Task: estimate the r2SCAN result for Co(i) in cubic Mo3Si (trimolybdenum silicide) [Pm-3n] (remark: not checked against measurements).
Answer: solution energy (against bulk Co) 4.73 eV

Q: What does r2SCAN give for S at a vacancy trap on the Al sublattice of cubic Ni3Al (trinickel aluminide) [Pm-3m] (S adjacent to 12 Ni, relative to the defect-free crystal and gas-phase S2, pure Al as reservoir for the removed Al) (remark: not checked against measurements; run without spin, though r2SCAN would give the crystal moments)?
A: The solution energy (without zero-point energy) is 1.52 eV and the solution energy (with zero-point energy) is 1.53 eV.

Q: What does optB86b-vdW on r2SCAN geometries give for Pd(Pt) in cubic PtAl2 (platinum dialuminide) [Fm-3m] (remark: not checked against measurements)?
A: The solution energy (against bulk Pd and bulk Pt) is 0.83 eV.

Task: estimate the DD-PBE0 on r2SCAN geometries result for interstitial In in amorphous TiO2 (charge +3, Fermi level at the gap centre, ⟨lowest-energy site⟩ averaged over the simulation cells) (remark: not checked against measurements; a learned potential made the glass).
Answer: solution energy (against a free In atom) -5.41 eV

Task: estimate the optB86b-vdW on r2SCAN geometries result for Sc on Ru's site in RuAl [Pm-3m] (rich limits set by the pure elements or spontaneous vacancies, ignoring other compounds) (remark: not checked against measurements).
Answer: solution energy (Ru-rich, Sc from bulk Sc) 0.24 eV and solution energy (Al-rich, Sc from bulk Sc) -1.01 eV

Q: What does r2SCAN+rVV10 on r2SCAN geometries give for interstitial Ir in amorphous MgAl2O4 (in the 0 charge state, mean over the most stable site of each cell) (remark: not checked against measurements; a learned potential made the glass)?
A: The solution energy (against bulk Ir) is 4.52 eV and the solution energy (against a free Ir atom) is -3.06 eV.

Task: estimate the RPBE on r2SCAN geometries result for interstitial Y in amorphous Ru37Ta37N26 (relaxation started from the biggest holes in the network, averaged over sites) (remark: not checked against measurements; a learned potential made the glass).
Answer: solution energy (against bulk Y) -0.49 eV

Task: estimate the RPBE on r2SCAN geometries result for Zr on Ir's site in IrO2 [P42/mnm] (remark: not checked against measurements).
Answer: solution energy (against bulk Zr and bulk Ir) -6.86 eV

Q: What does RPBE on r2SCAN geometries give for interstitial B in amorphous Ti42Si8N50 (relaxation started from the biggest holes in the network, averaged over sites) (remark: not checked against measurements; a learned potential made the glass)?
A: The solution energy (against bulk B) is 0.27 eV.

Q: What does RPBE on rescaled r2SCAN geometries give for interstitial C in VSi2 [P6222] (most stable site, C next to 4 Si and 4 V, C taken from diamond) (remark: not checked against measurements)?
A: The solution energy (without zero-point energy) is 2.73 eV.

Task: estimate the r2SCAN result for interstitial Ag in Ni2Si [Pnma] (remark: not checked against measurements; the whole cell distorts, so it may depend on the cell's size; it pushes an atom of Ni off its site).
Answer: solution energy (against bulk Ag) 4.80 eV

Q: What does r2SCAN give for F at a vacancy trap on the C sublattice of cubic TiC (titanium monocarbide) [Fm-3m] (vacancy creation plus F insertion beside 6 Ti, HF dissociating to supply F and give off H2, removed C at the pure element's chemical potential) (remark: not checked against measurements)?
A: The solution energy (without zero-point energy) is -0.97 eV and the solution energy (with zero-point energy) is -1.03 eV.